Calculated properties

La2Si2N4S(101) [P2_1, #4] was studied in GGA-PBEsol, where its surface energy σ equals 1.16 J/m^2. Within r2SCAN+rVV10, Cs2TiTe3(201) [Cmcm, #63] is found to have a surface energy σ of 0.23 J/m^2.